First-principles data

crystal & space group & case & theory & remark & E_form [eV] \\
\hline
CoSiV & R-3m, rhombohedral & Si_Co× center (next to 2 Si and 6 V), 24-site supercell, all Δμ = 0 relative to the elemental phases & MACE-MPA-0+D3(BJ) (machine-learned potential) & - & -0.14 \\
HfPtS₆Sn & P3m1, trigonal & Va_S× center (site 1 of 6), 36-site supercell, all Δμ = 0 relative to the elemental phases & DFT (LDA) & doubtful: it includes the strain energy of another functional's geometry & 2.98 \\
Ge₂SiTi₅ & Fmmm, orthorhombic & Ti_Ge× center, 32-site supercell, all Δμ = 0 relative to the elemental phases & SCAN+rVV10 & doubtful: it includes the strain energy of another functional's geometry & 2.51 \\
Ge₂N₈Si₃Zr & Cc, monoclinic & Geᵢ× center, 28-site supercell, all Δμ = 0 relative to the elemental phases & DFT-r2SCAN & - & 3.66 \\
GeO₈Si₂Zn₂ & P-1, triclinic & Va_O× center (site 4 of 4), 26-site supercell, all Δμ = 0 relative to the elemental phases & DFT-r2SCAN & - & 4.02 \\
Au₇Bi & Fm-3m, cubic & Va_Au× center (next to 10 Au and 2 Bi), 32-site supercell, μ_Au at the Au-rich limit & r²SCAN+rVV10 & - & 0.18 \\
Al₆As₇Ga & I-4m2, tetragonal & Al_As× center (site 1 of 4), 28-site supercell, all Δμ = 0 relative to the elemental phases & r²SCAN+rVV10 & doubtful: it includes the strain energy of another functional's geometry & 3.41 \\
CdCs₂MgP₂ & P-4m2, tetragonal & Csᵢ× center, 24-site supercell, all Δμ = 0 relative to the elemental phases & PBEsol+D3(BJ) & doubtful: it includes the strain energy of another functional's geometry & 2.40 \\